formula; symmetry; system; theory; remark; formation energy [eV atom⁻¹]
melilite-type MnSr2Ge2OS6; -; spin-polarized, FM; r2SCAN+rVV10; -; -1.54
monoclinic Co4Ir4Si3Ge; Pm; -; DFT-HSE06; doubtful: it includes the strain energy of another functional's geometry; -0.48